DFT results

IGZO in P2/m, N at the O position neighboring Sn at the Ga position, with its cations ordered, in its lowest form at each charge; HSE (remark: the supercell may bias an open shell's anisotropy; not checked against measurements); lowest principal value of the defect elastic dipole, q = +1, Fermi energy at the valence-band maximum (expansion positive): 8.8 eV; median eigenvalue of P_ij for q = +1 and E_F = E_v (positive = lattice expansion): 9.8 eV; maximum principal elastic dipole, charge +1, E_F − E_VBM = 0 (positive for expansion): 15.8 eV
gas-phase reaction IrF6 + H2 → IrHF5 + HF; PBE0-D3(BJ) (remark: not checked against measurements); enthalpy of reaction at 298 K: -24.3 kJ mol⁻¹; reaction entropy change at 298 K, 1 bar: 52 J/(mol K)